MoSi2, step along [3-31] on the (110) surface, C11b structure, unreconstructed, one layer high by LDA on rescaled PBEsol geometries (remark: the same calculation in r2SCAN+rVV10 missed its lab check) => step formation energy per length (extrapolated to an isolated step from terraces 3.4 to 10.2 Å wide) 145.6 meV/Å
TiN [Fm-3m, #225], [11-2]-oriented open step on the titanium-terminated (111) face, unreconstructed, one layer high by RPBE on rescaled PBEsol geometries (remark: the same calculation in r2SCAN+rVV10 missed its lab check; the unreconstructed terrace may be unstable against steps) => step formation energy per length (extrapolated to an isolated step from terraces 4.5 to 13.4 Å wide) -197.1 meV/Å